Calculated properties

1. Ti2Gd2O7 (space group C2/m, monoclinic): r²SCAN + spin-orbit coupling magneto-crystalline anisotropy energy density K_MCA 0.28 MJ/m³, magnetic anisotropy ΔE 0.14 meV per magnetic atom
2. ZnPt9Ni2 (space group P4/mmm, tetragonal): r²SCAN + spin-orbit coupling magneto-crystalline anisotropy energy density K_MCA 0.33 MJ/m³, magnetic anisotropy ΔE 0.18 meV per magnetic atom
3. N2H8NaVF6 (space group C2/m, monoclinic): r²SCAN + spin-orbit coupling magneto-crystalline anisotropy energy density K_MCA 0.0002 MJ/m³, magnetic anisotropy ΔE 0.0001 meV per magnetic atom
4. CrVP2 (space group P-3m1, trigonal): r²SCAN + spin-orbit coupling magneto-crystalline anisotropy energy density K_MCA 0.11 MJ/m³, magnetic anisotropy ΔE 0.019 meV per magnetic atom
5. Al2Mn (space group I41/amd, tetragonal): r²SCAN + spin-orbit coupling magneto-crystalline anisotropy energy density K_MCA 0.11 MJ/m³, magnetic anisotropy ΔE 0.029 meV per magnetic atom, magnetocrystalline anisotropy field μ₀H_A 0.36 T, dimensionless magnetic hardness (κ) 0.48, upper bound on (BH)_max 118 kJ/m³
6. RuNi3V2 (space group Cmmm, orthorhombic): r²SCAN + spin-orbit coupling magneto-crystalline anisotropy energy density K_MCA 0.025 MJ/m³, magnetic anisotropy ΔE 0.0037 meV per magnetic atom
7. Fe5Sc2C4 (space group Fmmm, orthorhombic): r²SCAN + spin-orbit coupling magneto-crystalline anisotropy energy density K_MCA 0.25 MJ/m³, magnetic anisotropy ΔE 0.035 meV per magnetic atom, magnetocrystalline anisotropy field μ₀H_A 1.6 T, dimensionless magnetic hardness (κ) 1.46, upper bound on (BH)_max 30 kJ/m³
8. Mn3VZr2 (space group P63/mmc, hexagonal): r²SCAN + spin-orbit coupling magneto-crystalline anisotropy energy density K_MCA -0.48 MJ/m³, magnetic anisotropy ΔE -0.075 meV per magnetic atom
9. CrFeRh (space group P-6m2): r²SCAN + spin-orbit coupling magneto-crystalline anisotropy energy density K_MCA -0.81 MJ/m³, magnetic anisotropy ΔE -0.099 meV per magnetic atom
10. MnZrC (space group P-62m, hexagonal): r²SCAN + spin-orbit coupling magneto-crystalline anisotropy energy density K_MCA -0.50 MJ/m³, magnetic anisotropy ΔE -0.11 meV per magnetic atom
11. RhNi8 (space group I4/mmm, tetragonal): r²SCAN + spin-orbit coupling magneto-crystalline anisotropy energy density K_MCA 0.37 MJ/m³, magnetic anisotropy ΔE 0.025 meV per magnetic atom, magnetocrystalline anisotropy field μ₀H_A 1.1 T, dimensionless magnetic hardness (κ) 0.81, upper bound on (BH)_max 139 kJ/m³
12. Fe2ScC2 (space group Fddd, orthorhombic): r²SCAN + spin-orbit coupling magneto-crystalline anisotropy energy density K_MCA 0.15 MJ/m³, magnetic anisotropy ΔE 0.024 meV per magnetic atom
13. ZnNbTi6 (space group P4/mmm, tetragonal): r²SCAN + spin-orbit coupling magneto-crystalline anisotropy energy density K_MCA 0.076 MJ/m³, magnetic anisotropy ΔE 0.022 meV per magnetic atom, magnetocrystalline anisotropy field μ₀H_A 0.60 T, dimensionless magnetic hardness (κ) 0.97, upper bound on (BH)_max 20 kJ/m³
14. Sc2MnAl (space group P4/mmm): r²SCAN + spin-orbit coupling magneto-crystalline anisotropy energy density K_MCA -0.086 MJ/m³, magnetic anisotropy ΔE -0.042 meV per magnetic atom
15. RhMnP2 (space group Pmc21, orthorhombic): r²SCAN + spin-orbit coupling magneto-crystalline anisotropy energy density K_MCA 0.26 MJ/m³, magnetic anisotropy ΔE 0.086 meV per magnetic atom
16. InPtPd14 (space group Amm2, orthorhombic): r²SCAN + spin-orbit coupling magneto-crystalline anisotropy energy density K_MCA 0.047 MJ/m³, magnetic anisotropy ΔE 0.0048 meV per magnetic atom